According to r2SCAN meta-GGA, TiIr2W (P4/mmm) has an elastic constant C13 of 205.9 GPa, an elastic constant C33 of 468.9 GPa, an elastic constant C44 of 122.6 GPa, a Drude plasma energy (mean over directions) of 6.540 eV, a Drude plasma energy (in the basal plane) of 6.694 eV and a Drude plasma energy (along c) of 6.221 eV. According to DFT (PBEsol), Al2PAs (P-4m2) has an elastic constant C13 of 59.98 GPa, an elastic constant C33 of 117.6 GPa, an elastic constant C44 of 55.25 GPa, a Poisson's ratio (Hill average) of 0.272, a Vickers hardness (empirical estimate) of 6.454 GPa and a longitudinal speed of sound in a polycrystal of 6.666 km/s. According to DFT (PBEsol), rhombohedral Al4C3 (R-3m) (at 15 GPa) has an elastic constant C13 of 88.06 GPa, an elastic constant C33 of 466.8 GPa, an elastic constant C44 of 111.5 GPa, a Poisson's ratio (Hill average) of 0.260, a longitudinal speed of sound in a polycrystal of 11.01 km/s and a transverse speed of sound in a polycrystal of 6.271 km/s. According to DFT (PBEsol), Co2RuTa (P4/mmm) has an elastic constant C13 of 204.5 GPa, an elastic constant C33 of 412.1 GPa, an elastic constant C44 of 190.5 GPa, a Drude plasma energy (mean over directions) of 5.270 eV, a Drude plasma energy (in the basal plane) of 5.038 eV and a Drude plasma energy (along c) of 5.705 eV.